DFT results

Within DFT (r2SCAN), TiIn2 [P4/mmm] (remark: doubtful: it includes the strain energy of another functional's geometry) is found to have an E_form of -0.18 eV atom⁻¹. VFe2In [Fm-3m] was studied in DFT (LDA), where its E_form equals 0.01 eV atom⁻¹. HfCd₃ [I4/mmm] was studied in PET-OMat-S (machine-learned potential), where its E_form equals 0.13 eV atom⁻¹. Within revPBE, NbWCN [P3m1] is found to have an E_form of -0.33 eV atom⁻¹. Within DFT (LDA), Ag₂InGe [P4/mmm] is found to have an E_form of 0.11 eV atom⁻¹. MoIr [P3̄m1] was studied in SevenNet-0 (machine-learned potential), where its E_form equals -0.07 eV atom⁻¹. Within DFT-PBEsol, BAl₂P₂As [I4̄m2] is found to have an E_form of -0.22 eV atom⁻¹. Within r2SCAN+D3(BJ), Rb4IF3 [Pm-3m] (remark: doubtful: it includes the strain energy of another functional's geometry) is found to have an E_form of -2.37 eV atom⁻¹. HfZr₂N₃ [I4/mmm] was studied in DFT (r2SCAN), where its E_form equals -1.93 eV atom⁻¹. PbSiGe₂ [P4̄m2] was studied in rSCAN, where its E_form equals 0.22 eV atom⁻¹. NbRuPtAl [P4mm] was studied in DFT-PBEsol, where its E_form equals -0.65 eV atom⁻¹. Within DFT-PBE, RuNbCN [R3m] (remark: doubtful: it includes the strain energy of another functional's geometry) is found to have an E_form of -0.24 eV atom⁻¹.